[SevenNet-0 (machine-learned potential)] ReFe2Al in F-43m, no. 216: formation energy = -0.13 eV/atom
[MACE-MPA-0 (machine-learned potential)] Cu2PtNiAl4 in Fmm2, no. 42: formation energy = -0.52 eV/atom
[r2SCAN meta-GGA] CaOsPtSi2 in I-4m2, no. 119: formation energy = -0.84 eV/atom
[PET-MAD-S 1.6 (machine-learned potential)] InAlS3 in P63/mmc: formation energy = -0.94 eV/atom
[PET-MAD-S 1.6 (machine-learned potential)] Ca2AuN in Cmcm, no. 63: formation energy = -0.92 eV/atom
[PET-MAD-S 1.6 (machine-learned potential)] Hf2RuPdBi2 in I-42d, no. 122: formation energy = -0.50 eV/atom
[DFT (PBEsol)] Ag2SbGaTe4 in Ama2, no. 40: formation energy = -0.03 eV/atom
[mBEEF] Li3AgY4Se8 in P-3m1: formation energy = -1.72 eV/atom
[BEEF-vdW] Sn3S2Te4 in P3m1, no. 156 (remark: doubtful: it includes the strain energy of another functional's geometry): formation energy = -0.12 eV/atom
[DFT (PBEsol)] Sc4Al2O in I4/mmm, no. 139: formation energy = -1.09 eV/atom
[DFT (PBEsol)] NiGe in C2/m: formation energy = -0.25 eV/atom
[r2SCAN+rVV10] C6Al2Cl10N2Se4 in P-1: formation energy = -0.60 eV/atom